## Ag2ZnRuO4 (C2/c)
DFT-r2SCAN results
volume per atom: 12.7 Å³ per atom

## SrAgSb (No. 194)
r²SCAN+rVV10 results
incompressibility: 50 GPa